crystal & case & method & remark & result \\
\hline
α-quartz SiO$_2$(0001) with 9.7 geminal silanols per nm² after substituting F for 6.3 OH per nm² & one impact of a neutral 50 eV Ar atom, incident along the normal, aimed at a point 0.1 Å from the highest Si atom, on a line that passes 1.10 Å from F 0.1 Å above the top and 1.50 Å from O 0.4 Å below the top, slab at 0 K, depths below the host's highest atom, negative above it & r2SCAN molecular dynamics & one trajectory, not a mean & kinetic energy of the slab (at 27.9 fs) 31.45 eV; kinetic energy of the slab (at 47 fs) 24.58 eV; kinetic energy of the slab (at 68 fs) 16.96 eV; kinetic energy of the slab (at 92 fs) 17.29 eV; kinetic energy of the slab (at 141.5 fs) 16.37 eV; kinetic energy of the slab (at 165.5 fs) 14.13 eV \\
subsurface interstitial H under the Ru(10-11) surface & the most weakly bound atom of an adsorbed layer of 15.1 H atoms/nm² (10 per cell), with the others left on the surface, most stable site up to 2.15 Å deep & rev-vdW-DF2 & - & height of H above the clean surface's top atoms -1.01 Å; distance from H to the nearest Ru 1.86 Å; distance from H to the nearest other H of the layer 2.46 Å; Bader charge of H -0.18 e \\